As substituting for Si at the Σ5 (210)[001] symmetric tilt grain boundary in diamond-cubic Si (substituting for Si 3.0 Å from the boundary plane, charge 0, one solute atom per 0.99 nm²) was studied in DFT (r2SCAN) (remark: not checked against measurements; a carrier is delocalized, so it depends on the cell's size), where its dopant or impurity segregation energy, bulk Si substitutional site as zero (negative if trapped) equals 0.02 eV.